Calculated properties

wurtzite-structure GaN with 6.25% cation-site occupancy by germanium and 2.08% charge-compensating metal-site vacancies, no applied stress, one SQS realization with cell contents Ga44Ge3N48, uniformly poled (one domain) by LDA (remark: not checked against measurements) -> elastic constant C11 350 GPa, elastic constant C12 131 GPa, elastic constant C13 96 GPa, elastic constant C33 390 GPa, elastic constant C44 93 GPa
diamond cubic silicon, substitutional boron adjacent to substitutional sulfur (BSi–SSi), charge 0, spin 1/2, about C3v symmetry, nucleus: Si with 4 Si at 2.35 to 2.36 Å, 3.41 Å from the atom with the most spin, mean of 3 alike by PBEsol on HSE06 geometries (remark: probably depends on the cell's size) -> net spin on the atom (in its Voronoi cell) 0.018 electrons
the gas-phase abstraction WCl6 + CH3 → WCl5 + CH3Cl by ωB97M-V//ωB97X-D3(BJ) (remark: this method missed its lab check on activation energies; strong spin-orbit coupling is left out) -> activation enthalpy at 298 K (from separated reactants, doublet path) 0.7 kJ/mol
ZrF4 (β polymorph), (-111) surface, reaction Zr* + TMEDA(g) → Zr(TMEDA)* (TMEDA = tetramethylethylenediamine) at a top Zr atom (originally bonded to 6 F), 1.80 nm^2 surface supercell by ωB97M-V//r2SCAN+rVV10 (remark: not checked against measurements) -> reaction energy of the ligand's uptake -1.82 eV
electron-induced cleavage of a free Zr(NH2)2 molecule into neutral Zr(NH2), the NH2⁺ fragment ion and 2 outgoing electrons by CCSD(T)//ωB97X-D3(BJ) (remark: not checked against measurements; a ground state's spin is unsure) -> thermochemical threshold energy at 0 K 15.32 eV
monoclinic IGZO [P2/m], substitutional iron on the gallium site (FeGa), Ga and Zn ordered in rows, charge 0, spin 5/2, about Cs symmetry, nucleus: Zn with 4 O at 1.97 to 2.00 Å, 3.32 Å from the atom with the most spin, mean of 2 alike by HSE06 (remark: the isotropic part lacks core polarization) -> principal ⁶⁷Zn hyperfine value (smallest in size) 0.73 MHz, principal ⁶⁷Zn hyperfine value (middle in size) 0.94 MHz, principal ⁶⁷Zn hyperfine value (largest in size) 1.52 MHz
gaseous Se(vinyl), name: vinylselenium by ωB97M-V//ωB97X-D3(BJ) (remark: not checked against measurements; a ground state's spin is unsure) -> adiabatic ionization energy (the cation is rearranged) 8.55 eV
(2×1) phase of Cl-covered Ge(001), reaction H2(g) + Cl* → H* + HCl(g) (exchange with a surface group; the two bonds swap partners) at a surface Ge atom, periodic surface cell, 2.56 nm² by r2SCAN+rVV10 (remark: not checked against measurements) -> adsorption energy before reaction (negative if bound) -0.03 eV, reaction energy (from the separated reactants to the separated products) 0.55 eV, reaction energy (from the separated reactants to the adsorbed products, before desorption) 0.42 eV, desorption energy of the gaseous product 0.13 eV
the aqueous equilibrium [TaO(OH)4(H2O)]⁻ + C2H2O4 ⇌ [Ta(C2O4)(OH)4]⁻ + 2 H2O, ligand, in any protonation state: oxalate by ωB97M-V/SMD//B3LYP-D4 with 12 explicit outer waters plus a DLPNO-CCSD(T) correction found without them (remark: not checked against measurements, and ωB97M-V/SMD's mean absolute error on binding constants is 1.8 log units) -> log10 of the equilibrium constant at 25 °C 10.8
gas-phase dissociative electron attachment e⁻ + Al(iPr)Cl → Al(iPr) + Cl⁻ by PBE0-D3(BJ)//ωB97X-D3(BJ) (remark: not checked against measurements) -> thermochemical threshold energy at 0 K 0.29 eV
pseudomorphic Ru on TiN(111) with 1 ML O in place of the next N layer by r2SCAN+rVV10 -> biaxial misfit strain (positive if stretched) (against its own hcp (0001)) 10.8 %
reaction CH3C(O)OOH + SiH2(OH)(SiH2OH) → CH3COOH + SiH2(OH)(OSiH2OH) in aqueous solution, purely implicit solvation in pure water, undissociated molecules at 1 M by ωB97M-V/SMD//B3LYP-D4 (remark: checked against only a few measurements) -> Gibbs energy of reaction at 25 °C -574.1 kJ/mol, electronic energy of reaction -584.3 kJ/mol
LaF3(0001) surface, reaction La* + 3 F* + 2 Hhfac(g) → La vacancy + LaF(hfac)2(g) + 2 HF(g) at a top La atom (originally bonded to 9 F), 1.33 nm^2 surface supercell by RPBE//r2SCAN+rVV10 (remark: r2SCAN+rVV10 missed its lab check on which materials etch) -> overall reaction energy per atom removed 2.55 eV
amorphous Al2O3 with 7.2 OH/nm², reaction O-H* + RuCpEt(CO)2 → O-RuEt(CO)2* + CpH (RuCpEt(CO)2 = dicarbonyl(cyclopentadienyl)(ethyl)ruthenium), 10 Pa gas pressure, 1.11 nm² cell by transition-state theory on r2SCAN+rVV10 (remark: this method missed its lab check on sticking probabilities; a higher saddle may lie on the way; includes a surface proton's move; one patch of a glass that a learned potential made; the slab has a lower form) -> log10 of the net rate per site in s⁻¹, ignoring competing reactions (150 °C) -4.8, log10 of the net rate per site in s⁻¹, ignoring competing reactions (250 °C) -4.3, log10 of the net rate per site in s⁻¹, ignoring competing reactions (350 °C) -3.9, log10 of the net rate per site in s⁻¹, ignoring competing reactions (450 °C) -3.6
TiCl4 on fluorinated rutile GeO2(110) (5.6 terminal F and 5.6 bridging F per nm²), molecular adsorption, coverage 0.93 nm⁻² by r2SCAN+rVV10 (remark: not checked against measurements; depends on the slab's thickness) -> adsorption energy (negative if bound) -0.40 eV
decomposition of the CuCl adsorbate to Cu and Cl adatoms on copper (111) by optB88-vdW//rev-vdW-DF2 (remark: this method puts whole depositions too far uphill) -> reaction energy (each species adsorbed separately) 0.07 eV